Computed values

Mn5Sb(PO4)6 (P1) by r2SCAN+U => second-order elastic constant C44 54.8 GPa, second-order elastic constant C55 42.3 GPa, second-order elastic constant C66 50.8 GPa, second-order elastic constant C14 0.5 GPa, second-order elastic constant C15 -9.1 GPa, second-order elastic constant C16 -5.8 GPa
ZrGaGe (Cmcm) by r2SCAN => second-order elastic constant C44 68.0 GPa, second-order elastic constant C55 125 GPa, second-order elastic constant C66 82.4 GPa
C8H13Br2NO4 (P21) by r2SCAN+rVV10 => second-order elastic constant C44 7.0 GPa, second-order elastic constant C55 5.3 GPa, second-order elastic constant C66 6.1 GPa, second-order elastic constant C15 -0.5 GPa, second-order elastic constant C25 -1.1 GPa, second-order elastic constant C35 1.5 GPa
Ba2IrZn (R3m) by r2SCAN+rVV10 => second-order elastic constant C11 59.0 GPa, second-order elastic constant C12 34.2 GPa, second-order elastic constant C13 6.7 GPa, second-order elastic constant C33 21.7 GPa, second-order elastic constant C44 1.6 GPa, second-order elastic constant C14 0.8 GPa
Ta4Nb3Fe (P4/mmm) by r2SCAN => second-order elastic constant C11 269 GPa, second-order elastic constant C12 145 GPa, second-order elastic constant C13 149 GPa, second-order elastic constant C33 270 GPa, second-order elastic constant C44 50.5 GPa, second-order elastic constant C66 48.9 GPa
MgZr4O9 (C2/m) by r2SCAN => second-order elastic constant C44 83.0 GPa, second-order elastic constant C55 96.8 GPa, second-order elastic constant C66 71.3 GPa, second-order elastic constant C15 -21.1 GPa, second-order elastic constant C25 -29.0 GPa, second-order elastic constant C35 15.2 GPa
MnVO3 (P-1) by r2SCAN+U => second-order elastic constant C44 60.0 GPa, second-order elastic constant C55 55.7 GPa, second-order elastic constant C66 86.1 GPa, second-order elastic constant C14 8.6 GPa, second-order elastic constant C15 -16.9 GPa, second-order elastic constant C16 4.1 GPa
ScPSe4 (C2/m) by r2SCAN+rVV10 => second-order elastic constant C46 -3.8 GPa
Cs3Sb2(NO3)3F6 (C2/c) by r2SCAN => second-order elastic constant C11 23.8 GPa, second-order elastic constant C12 10.2 GPa, second-order elastic constant C13 8.7 GPa, second-order elastic constant C22 28.5 GPa, second-order elastic constant C23 12.6 GPa, second-order elastic constant C33 25.7 GPa
Tm4Ir7Ge6 (Im-3m) by r2SCAN => second-order elastic constant C11 317 GPa, second-order elastic constant C12 113 GPa, second-order elastic constant C44 116 GPa
Mg6Rh5Ga (Immm) by r2SCAN => second-order elastic constant C44 85.0 GPa, second-order elastic constant C55 37.2 GPa, second-order elastic constant C66 79.9 GPa
Mo2Ir2PtB5 (Imm2) by r2SCAN => second-order elastic constant C44 145 GPa, second-order elastic constant C55 153 GPa, second-order elastic constant C66 153 GPa